Simulation summary

In3Ni2 (space group P-3m1, no. 164), crystal structure from r2SCAN
functional: r2SCAN + Boltzmann transport with a constant relaxation time
remark: this method missed its lab check on Hall coefficients for a constant mean free path
ordinary RH at 295 K (H ∥ a, low-field limit, negative if electron-like): 2.90 ×10⁻¹⁰ m³/C
ordinary Hall resistivity per unit field ρH/B at 295 K for weak B along c (negative for electron-like conduction): 4.19 ×10⁻¹⁰ m³/C
direction-averaged ordinary low-field Hall coefficient RH at 295 K (negative for electrons): 3.33 ×10⁻¹⁰ m³/C

wurtzite ZnO (space group P63mc, no. 186), N at the O position neighboring N at the O position, charge +1, spin 1/2, about C1 symmetry, nucleus: N with 1 N at 1.18 Å and 2 Zn at 2.10 to 2.16 Å, part of the defect and with the most spin
functional: HSE06
remark: this charge is never the stable one
¹⁴N principal hyperfine coupling constant (smallest in magnitude): -15.0 MHz
nitrogen-14 hyperfine interaction tensor eigenvalue with the middle absolute value: -15.1 MHz
largest-magnitude principal value of the ¹⁴N hyperfine tensor: 61.7 MHz
core polarisation term of the ¹⁴N isotropic HFCC: -25.0 MHz

α-cristobalite SiO2(101) surface with 4.9 single silanol groups per nm², band of the O-H stretch of weakly hydrogen-bonded OH bonded to Si (2 modes per cell) at the reacting site after the step O-H* + Si(nPr)Cl3 → O-Si(nPr)Cl2* + HCl, in-plane cell area of 1.6 nm²
functional: GGA-PBEsol
remark: the product may have lower forms
mean bond length ⟨r⟩ of the stretching bonds: 0.978 angstrom

gas-phase reaction SiH3(NHMe) → SiH3 + NHMe
functional: ωB97M-V//PBE0-D3(BJ)
remark: not checked against measurements
bond dissociation energy at 298 K (as an enthalpy): 402.6 kJ/mol
Gibbs free energy change of the reaction at 298 K and 1 bar: 356 kJ/mol
Gibbs free energy change of the reaction at 500 K and 1 bar: 324 kJ/mol
Gibbs free energy change of the reaction at 700 K and 1 bar: 292 kJ/mol

pristine surface of amorphous InGaZnO4, N atom (bonded to 2 C and Sn, and to Ga of the surface) of intact adsorbed Sn(NMe2)4, 0.86 nm⁻² coverage
functional: r2SCAN ΔSCF on r2SCAN+rVV10 geometries
remark: its lab check passed, but had no case like this; one small patch, and a learned potential made the glass
N 1s XPS binding energy referred to the vacuum level of the surface before adsorption and calibrated to a single measured peak: 404.27 eV

the reaction Ru(acac)2(CO)2* → Ru(acac)2(CO)* + CO* on Ru(0001) precovered with 5.7 NH per nm², 1.59 nm² cell, acac: acetylacetonate
functional: harmonic transition-state theory on r2SCAN+rVV10//rev-vdW-DF2
remark: the same calculation in rev-vdW-DF2 missed its lab check on clean surfaces' barriers; may be too fast, as any rise to the separated fragments isn't counted
log10 of the rate constant of the forward reaction in s⁻¹ at 200 °C: 10.8
log10 of the rate constant of the forward reaction in s⁻¹ at 300 °C: 11.1
log10 of the rate constant of the forward reaction in s⁻¹ at 400 °C: 11.3

the reactant complex of the gas-phase oxidative addition Ru(CH3)Cp(CO) + SiH2Cl2 → Ru(SiH2Cl)(CH3)CpCl(CO), singlet
functional: ωB97M-V//ωB97X-D3(BJ)
remark: not checked against measurements
298 K enthalpy referenced to the isolated reactants: -176.4 kJ/mol

amorphous Al2O3 film surface with an areal OH density of 7.2/nm², reaction [C2H3O2]* + AlMe3 → Me* + [C2H3O2]AlMe2* (AlMe3 = trimethylaluminium) at a full inhibitor layer of acetic acid (bound by AcOH + OH* → C2H3O2* + H2O; 5.4 per nm²), A = 1.11 nm², P = 10 Pa
functional: transition-state theory on optB88-vdW//r2SCAN+rVV10
remark: not checked against measurements; from a constrained structure, not a true saddle; one patch of a glass that a learned potential made; the product can fall back, so it assumes a further step that takes 1 s; the reference layer relaxed to a lower form; the slab has a lower form; with estimated vibrations
log10 of the site-normalised net rate (s⁻¹) at 150 °C, parallel reactions not considered: -18.8
log10 of the site-normalised net rate (s⁻¹) at 250 °C, parallel reactions not considered: -17.5
log10 of the site-normalised net rate (s⁻¹) at 350 °C, parallel reactions not considered: -17.0

gaseous Sn(OH)2, name: dihydroxotin
functional: ωB97M-V//ωB97X-D3(BJ)
remark: not checked against measurements
IP_vert: 9.87 eV
adiabatic ionization energy: 9.47 eV
vertical first electron affinity: 0.27 eV
adiabatic electron affinity EA_ad: 0.51 eV
vertical detachment energy of the anion: 0.82 eV

hydroxylated (-111) face of monoclinic-phase HfO2 bearing 2.3 terminal and 2.3 bridging OH groups per square nanometer, F atom (bonded to Mo, and to Hf of the surface; one of 3 alike) of intact adsorbed MoF6, 0.76 nm⁻² coverage
functional: HSE06 ΔSCF on r2SCAN+rVV10 geometries
remark: not checked against measurements; partly dissociated, with a bond stretched by over 18%
F 1s CLS vs. Mo-bonded F in gas-phase MoF6: -3.20 eV

W(110) (clean surface), reaction C5H7O2* + H2O → Hacac + OH* at a full inhibitor layer of acetylacetone (enol) (bound by Hacac → C5H7O2* + ½ H2; 2.7 per nm²), A = 1.48 nm² per cell
functional: optB88-vdW//r2SCAN+rVV10
remark: r2SCAN+rVV10 missed its lab check on layers' densities and losses
reaction barrier from the adsorbed state: 0.51 eV
ETS relative to the separated reactants: 0.24 eV
reaction energy to the adsorbed products, relative to the separated reactants: 0.13 eV
E(separated products) − E(separated reactants): 2.11 eV
E(separated products) − E(separated reactants), with the surface annealed: 1.62 eV
energy cost of desorbing the volatile by-product: 1.98 eV

1/2 Mo2Cl10(s) → MoCl5(g), molecular crystal, SG C2/m, 3 f.u./primitive cell
functional: r2SCAN-D4//rev-vdW-DF2
remark: the same calculation in rev-vdW-DF2 missed its lab check on differences between like compounds; the crystal's electronic state is unsure
ΔE_sub (static, no vibrations): 82.8 kJ/mol
molar sublimation enthalpy Δ_subH_m(298 K): 78.0 kJ/mol

gaseous PdI⁻, anion of: palladium monoiodide
functional: ωB97M-V//ωB97X-D3(BJ)
spin degeneracy of the electronic ground state: 1

amorphous Si3N4 with surface densities of 4.3 NH2 and 4.3 NH per nm², reaction [C2H3O2]* + MoO2(acac)2 → acac* + [C2H3O2]MoO2(acac) (MoO2(acac)2 = bis(acetylacetonato)dioxomolybdenum) at a full inhibitor layer of acetic acid (bound by AcOH + NH2* → C2H3O2* + NH3; 4.3 per nm²), less one molecule per cell,, A = 1.16 nm² per cell
functional: rev-vdW-DF2//r2SCAN+rVV10
remark: not checked against measurements; a higher saddle may lie on the way; a structure isn't fully relaxed; crowded by its periodic images; from a constrained structure, not a true saddle; its edge-sharing tetrahedra may be unusually reactive; one patch of a glass that a learned potential made; the slab has a lower form
reaction barrier from the adsorbed state: 3.37 eV

Au4Ca3 (space group R-3, no. 148), crystal structure from r2SCAN
functional: HSE06
G/A (ballistic) across (0001): 0.331 ×10¹⁵ S/m²
G/A (ballistic) across (10-10): 0.308 ×10¹⁵ S/m²
G/A (ballistic) across (11-20): 0.307 ×10¹⁵ S/m²
G/A (ballistic) across (10-11): 0.331 ×10¹⁵ S/m²

C (space group Fd-3m), vacancy of C next to interstitial H, in its lowest form at each charge
functional: HSE06
hydrostatic strain-induced shift in formation energy for charge state q = 0 at ΔV/V = -1.5%: 103 meV
hydrostatic strain-induced shift in formation energy for charge state q = 0 at ΔV/V = +1.5%: -111 meV
E_f(ε) − E_f(0) for charge state q = 0, biaxial strain ε = -2% in the (001) plane, most favorable orientation: 103 meV
E_f(ε) − E_f(0) for charge state q = 0, biaxial strain ε = +2% in the (001) plane, most favorable orientation: -386 meV
strain-induced shift in formation energy for the lowest-energy defect orientation, uniaxial stress along [110], -1% strain, q = 0: 5 meV
strain-induced shift in formation energy for the lowest-energy defect orientation, uniaxial stress along [110], +1% strain, q = 0: -100 meV

Be-substituted wurtzite GaN, 12.5% on cation sites, with 4.17% of N sites vacant to compensate, zero stress, single Ga42Be6N46 SQS, monodomain state
functional: r²SCAN
remark: not checked against measurements
C11: 331 GPa
C12: 123 GPa
C13: 89 GPa
C33: 366 GPa
C44: 88 GPa

body-centered cubic Nb, Ru on a lattice site
functional: GGA-PBEsol
remark: this method makes the host too soft in shear; this method missed its lab check
dE_f/dε for biaxial strain in the (110) plane, tension positive: 29 meV/%
formation energy change per unit tensile strain under [100] uniaxial stress: 18 meV/%

zinc-blende GaAs (space group F-43m, no. 216), native As interstitial, charge 0, spin 1/2, about Cs symmetry, nucleus: As with 4 Ga at 2.44 to 2.48 Å, 3.24 Å from the atom with the most spin, mean of 2 alike
functional: HSE06
remark: the isotropic part lacks core polarization; in a test radical the isotropic part was over 25% off the all-electron value
⁷⁵As isotropic hyperfine coupling constant a_iso: 133 MHz
axial hyperfine interaction parameter b for ⁷⁵As (where A∥ = a + 2b): 10.8 MHz

substitutional Mo atom in the top layer of Rh(111)
functional: rev-vdW-DF2
Mo height above the topmost atoms of the clean surface: -0.06 angstrom
off-center displacement of Mo: 0.06 angstrom
minimum Mo–Rh interatomic distance: 2.58 angstrom
net Bader charge of Mo: 0.90 e
maximum host-atom displacement: 0.04 angstrom

gaseous Se(CF3)2, name: bis(trifluoromethyl)selenium
functional: r2SCAN-D4//ωB97X-D3(BJ)
remark: this method's mean absolute error is over its lab check's limit
IP_vert: 10.30 eV

aqueous cleavage of the Si-Sb bond of SiH2(OH)-SbH2 (a cluster model of antimony-doped silicon) by water, pure water, 3 explicit water molecules added, direct reaction, no adduct formed
functional: LC-ωPBE-D3(BJ)/SMD//B3LYP-D4
remark: this method missed its lab check
Gibbs energy of activation at 25 °C taken as the largest increase from the reactants or any preceding minimum: 66.2 kJ/mol
log10 of the pseudo-first-order Eyring rate constant per bond in s⁻¹ at 25 °C in pure water: 1.2

ZrB2 (space group P6/mmm, no. 191)
functional: r²SCAN
mean Bader charge on zirconium: 1.65 e
mean Bader charge on boron: -0.83 e

4H-SiC, H at an interstitial site neighboring Cl at the C position, 4H polytype, charge +2, Cs symmetry, atom: the defect's H, with 1 Si as neighbours
functional: r²SCAN
remark: the structure may be metastable in r2SCAN
largest wavenumber from the one-atom partial Hessian (rest of the lattice frozen): 2288 cm^-1
middle principal Einstein frequency of the atom with the rest of the lattice held fixed: 1372 cm^-1
Einstein wavenumber along the softest principal axis (all other atoms fixed): 1259 cm^-1

Cu(111) (clean surface), bis(cyclopentadienyl)ruthenium adsorbed on a full inhibitor layer of 3-hexyne (bound by hexyne → C6H9* + ½ H2; 2.7 per nm²), A = 1.48 nm² per cell
functional: rev-vdW-DF2//r2SCAN+rVV10
remark: not checked against measurements
molecular E_ads, negative for exothermic adsorption: -0.51 eV

pristine monoclinic ZrO2(-111) slab after adding 3.0 HF per nm² as adsorbate, surface area of 1.33 nm² per cell
functional: r2SCAN+rVV10
remark: a rebuilt layer, which a real surface needn't reach
mean net atomic charge (Bader) before modification, surface O that gains 1 added H neighbors: -1.22 e
post-modification mean Bader charge of surface O bound to 1 added H: -1.28 e
average initial length of the O–Zr back bonds left unbroken by the modification, for surface O atoms that bond to 1 added H: 1.979 angstrom
mean d(O–Zr) of intact back bonds, post-modification, surface O with 1 added H: 2.168 angstrom

isolated system of one neutral arsenic atom and one neutral molybdenum atom, lowest-energy spin-unrestricted solution found
functional: scalar-relativistic r2SCAN
expectation value of S² at a separation of 0.3 Å: 0.75
expectation value of S² at a separation of 0.35 Å: 0.75
expectation value of S² at a separation of 0.4 Å: 0.75
expectation value of S² at a separation of 0.45 Å: 3.76
expectation value of S² at a separation of 0.5 Å: 0.75
expectation value of S² at a separation of 0.6 Å: 0.75

ZrO2:Ba (Pca2₁, 3.12% cation-site substitution, 1.56% of O sites vacant for charge balance), polar-phase (111) in-plane lattice, ε∥ = -2%, this phase in its lowest-energy epitaxial orientation, single quasirandom Zr31BaO63 supercell
functional: r2SCAN+rVV10
mean net Bader charge of Ba: 1.52 e
mean net Bader charge of Zr: 2.68 e
mean net Bader charge of O: -1.34 e

gaseous AlBr3(CO)⁻, doublet, anion of: tribromo(carbonyl)aluminium
functional: ωB97X-D3(BJ)
Hirshfeld charge on Al: 0.30 e
Hirshfeld q_min(Br): -0.32 e
most positive bromine Hirshfeld atomic charge: -0.30 e
Hirshfeld (stockholder) charge of bound CO: -0.37 e
Hirshfeld spin population on the Al atom: 0.14
minimum Hirshfeld spin population on any Br atom: 0.01

RhTaGe (space group Pnma, no. 62), r²SCAN geometry, b < a < c setting
functional: r2SCAN + Boltzmann transport with a constant mean free path
remark: this method missed its lab check; the mean Hall coefficient's sign depends on the scattering that is assumed; the bands' parts of the mean Hall coefficient nearly cancel, so unequal scattering could change even its sign
ordinary RH at 295 K (H ∥ a, low-field limit, negative if electron-like): 25.3 ×10⁻¹⁰ m³/C
ordinary low-field Hall coefficient RH for B ∥ b at 295 K (negative for electrons): 21.5 ×10⁻¹⁰ m³/C
ordinary Hall resistivity per unit field ρH/B at 295 K for weak B along c (negative for electron-like conduction): -5.43 ×10⁻¹⁰ m³/C
direction-averaged ordinary low-field Hall coefficient RH at 295 K (negative for electrons): 13.8 ×10⁻¹⁰ m³/C

5-layer stack of BN in Ab Bc Ca Bc Ab stacking, registry given bottom first, anions in caps
functional: HSE06 on r2SCAN+rVV10 geometries
remark: not checked against measurements
conduction band minimum at M relative to the top vacuum level: -1.136 eV
layer-resolved CBM weight (layer 1, numbered bottom to top): 6 %
layer-resolved CBM weight (layer 2, numbered bottom to top): 19 %
layer-resolved CBM weight (layer 3, numbered bottom to top): 49 %
layer-resolved CBM weight (layer 4, numbered bottom to top): 19 %
layer-resolved CBM weight (layer 5, numbered bottom to top): 6 %

NH adsorbed on bare Mo(110), coverage 0.89 per nm², intact
functional: r2SCAN+rVV10
shortest interfacial N-Mo bond, adsorbate N to substrate Mo: 2.08 angstrom
largest change in d(N–H) from the free to the adsorbed molecule: -0.022 angstrom